Simulation summary

[GGA-PBE] HfSi5C6 (space group P3m1) (remark: doubtful): hole mass (harmonic mean over directions) = 0.845 m_e
[PBE+D3(BJ)] ordered Hf0.75Zr0.25S1.75Se0.25 (space group Cm), +2.4% [010] uniaxial strain, lateral dimensions fixed: hole mass (harmonic mean over directions) = 0.660 m_e, energy relative to the unstrained cell = 5.150 meV/atom, uniaxial stress, positive in tension = 3.177 GPa
[GGA-PBE] CdHfO3 (cadmium hafnate) (space group Cm): hole mass (harmonic mean over directions) = 1.440 m_e
[GGA-PBE] NbAgCl6, freestanding sheet: hole mass (harmonic mean over directions) = 1.552 m_e
[GGA-PBEsol] ordered Cd0.5Zn0.5Ga2O4 (space group F-43m) (remark: doubtful): hole mass (harmonic mean over directions) = 1.892 m_e
[LDA] ZnMg2O3 (space group P-3m1), under biaxial strain of +2.4% in the (0001) plane (remark: doubtful): hole mass (harmonic mean over directions) = 1.103 m_e
[GGA-PBE] Ca2ZnN2 (space group I4/mmm): hole mass (harmonic mean over directions) = 0.798 m_e
[GLLB-SC] GeSi2O6 (space group C2), uniaxially strained by -1.2% along [001] (remark: doubtful): hole mass (harmonic mean over directions) = 3.524 m_e
[GGA-PBEsol] cubic potassium bismuthide (remark: doubtful: the gap is so narrow that the bands may be inverted): hole mass (harmonic mean over directions) = 0.145 m_e
[GGA-PBE] ordered Cd0.25Zn0.75Se (space group Cm), under 12 GPa pressure: hole mass (harmonic mean over directions) = 0.299 m_e
[LDA] SnZrPb2O6 (space group R3m): hole mass (harmonic mean over directions) = 0.819 m_e
[LDA+U] VTa3N4O4 (space group Cm), in the Ta3NbN4O4 lattice (remark: doubtful): hole mass (harmonic mean over directions) = 1.417 m_e
[GGA-PBEsol] TiSrGeO5 (space group P21/c), under biaxial strain of -1.2% in the (001) plane: hole mass (harmonic mean over directions) = 2.587 m_e, energy relative to the unstrained cell = 2.547 meV/atom, mean in-plane stress, positive in tension = -2.698 GPa
[GGA-PBEsol] Al2MnTe4 (space group I-42m), applied [001]–[100] shear of +1.8%: hole mass (harmonic mean over directions) = 0.704 m_e, largest spin moment on one atom = 4.120 μB
[rVV10] B6N5As (space group R32): hole mass (harmonic mean over directions) = 0.432 m_e, shear modulus (Hill average) = 65.85 GPa, Young's modulus (Hill average) = 164.8 GPa, elastic constant C11 = 669.5 GPa, elastic constant C12 = 179.3 GPa
[GGA-PBE] ordered BaHf0.5Zr0.5O3 (space group P4/mmm), under biaxial strain of -2.4% in the (110) plane: hole mass (harmonic mean over directions) = 1.242 m_e
[rev-vdW-DF2] TiSnS4 (space group P-3m1), on the lattice of HfSnS4: hole mass (harmonic mean over directions) = 0.869 m_e
[PW91] NaBiTi2O6 (space group P4mm) (remark: doubtful: it relaxed to a cell whose proportions differ from the given one's by over 8%): hole mass (harmonic mean over directions) = 1.529 m_e, shear modulus (Hill average) = 25.56 GPa, Young's modulus (Hill average) = 67.83 GPa, elastic constant C11 = 219.8 GPa, elastic constant C12 = 51.56 GPa
[GGA-PBEsol] Cs2NaInCl6 (space group Fm-3m), -1.6% biaxial strain in the (001) plane (remark: doubtful): hole mass (harmonic mean over directions) = 1.487 m_e
[RPBE] Pb3BeS3Se (space group R3m): hole mass (harmonic mean over directions) = 0.717 m_e
[mBJ] GeSc2Se2Te2 (space group I-4m2), -1% biaxial strain in the (001) plane: hole mass (harmonic mean over directions) = 0.207 m_e
[r²SCAN] PbSnO3 (lead metastannate) (space group P4mm) (remark: doubtful): hole mass (harmonic mean over directions) = 1.681 m_e
[GGA-PBEsol] HfGeSi2O8 (space group P3m1), under 1.5 GPa pressure: hole mass (harmonic mean over directions) = 1.720 m_e
[GGA-PBEsol] KNCO (space group R3m) (remark: doubtful): hole mass (harmonic mean over directions) = 2.648 m_e